{"compound": "Ba₂Si₅N₈", "space_group": "No. 31", "method": "r²SCAN", "formation enthalpy [eV per atom]": -1.4}
{"compound": "zirconium tin oxide (ZrSnO₄)", "space_group": "No. 65", "method": "r²SCAN", "formation enthalpy [eV per atom]": -2.8}
{"compound": "sodium magnesium fluoride (Na₂MgF₄)", "space_group": "No. 139", "method": "r²SCAN", "formation enthalpy [eV per atom]": -3.3}
{"compound": "cesium tin oxide (Cs₂Sn₂O₃)", "space_group": "No. 199", "method": "r2SCAN+rVV10", "formation enthalpy [eV per atom]": -1.6}
{"compound": "ScInSeBr2", "space_group": "Pnma", "method": "r2SCAN+rVV10", "formation enthalpy [eV per atom]": -1.5}
{"compound": "stannic oxide", "space_group": "No. 12", "method": "r²SCAN", "formation enthalpy [eV per atom]": -1.8, "lab value": "SnO2 (tetragonal, P42/mnm): formation enthalpy -580.7 kJ/mol (298 K)"}
{"compound": "Cu₅Ga intermetallic", "space_group": "No. 59", "method": "r²SCAN", "formation enthalpy [eV per atom]": -0.1}
{"compound": "potassium bismuth copper telluride (KBi₂CuTe₄)", "space_group": "No. 10", "method": "r2SCAN+rVV10", "formation enthalpy [eV per atom]": -0.4}
{"compound": "Ba₂Pd₂In intermetallic", "space_group": "No. 71", "method": "r²SCAN", "formation enthalpy [eV per atom]": -0.6}
{"compound": "Mg₂CN₂Cl₂", "space_group": "No. 164", "method": "r²SCAN", "formation enthalpy [eV per atom]": -1.3}
{"compound": "SiNF", "space_group": "Pca21", "method": "r²SCAN", "formation enthalpy [eV per atom]": -2.2}
{"compound": "tungsten technetium phosphide (W₄TcP₅)", "space_group": "No. 5", "method": "r²SCAN", "formation enthalpy [eV per atom]": -0.4}
{"compound": "CdSb₂O₄", "space_group": "No. 12", "method": "r2SCAN+D4", "formation enthalpy [eV per atom]": -1.4}
{"compound": "FeGa2", "space_group": "Fddd", "method": "r²SCAN", "formation enthalpy [eV per atom]": 0.0}
{"compound": "InCuSeS", "space_group": "No. 24", "method": "r2SCAN+rVV10", "formation enthalpy [eV per atom]": -0.6}
{"compound": "LaCo₂Ga₈ intermetallic", "space_group": "No. 55", "method": "r²SCAN", "formation enthalpy [eV per atom]": -0.4}
{"compound": "nickel digermanide", "space_group": "No. 64", "method": "PBEsol", "formation enthalpy [eV per atom]": -0.2}
{"compound": "Ca₃CN₂S₂", "space_group": "No. 194", "method": "r²SCAN", "formation enthalpy [eV per atom]": -1.7}
{"compound": "cesium copper chloride (CsCu₂Cl₃)", "space_group": "No. 63", "method": "r²SCAN", "formation enthalpy [eV per atom]": -1.2}
{"compound": "thorium zirconium iridium antimonide (ThZr₂Ir₃Sb₃)", "space_group": "No. 44", "method": "r2SCAN+D4", "formation enthalpy [eV per atom]": -1.0}
{"compound": "Ba3P4", "space_group": "Fdd2", "method": "r2SCAN+rVV10", "formation enthalpy [eV per atom]": -1.2}
{"compound": "potassium metazirconate", "space_group": "No. 12", "method": "r2SCAN+rVV10", "formation enthalpy [eV per atom]": -2.7}
{"compound": "BaTh₂Pt₃ intermetallic", "space_group": "No. 63", "method": "PBE", "formation enthalpy [eV per atom]": -1.1}
{"compound": "cotunnite-type tantalum oxide nitride", "method": "r²SCAN", "formation enthalpy [eV per atom]": -1.9}